Calculated properties

a dielectric-dependent hybrid with spin–orbit coupling run on β-Al₁.₂₅In₀.₂₅Ga₀.₅O₃/β-AlGaO₃, coherently strained to (010)-oriented β-Ga₂O₃ finished: CBO (second layer relative to the first layer) = 0.315 eV, calculated energy gap of the first layer = 5.919 eV, calculated energy gap of the second layer = 6.116 eV